Simulation summary

crystal; space group; system; method; result
h-boron nitride; P63/mmc; Be-for-B substitution complexed with a C-for-N substitution (Be_B–C_N), measured cell parameters, net charge +1, electron spin 1/2, defect symmetry close to Cs; HSE06; "integrated spin density summed over all B sites 0.01 electrons; integrated spin density summed over all Be sites 0.02 electrons; integrated spin density summed over all C sites -0.12 electrons; integrated spin density summed over all N sites 1.09 electrons"
rock-salt magnesia; -; B-for-Mg substitution complexed with a Na-for-Mg substitution (B_Mg–Na_Mg), q = -1, S = 1/2, approximate Cs symmetry; PBEsol on HSE06 geometries; "integrated spin density summed over all B sites 0.51 electrons; integrated spin density summed over all Mg sites 0.16 electrons; integrated spin density summed over all Na sites 0.01 electrons; integrated spin density summed over all O sites 0.32 electrons"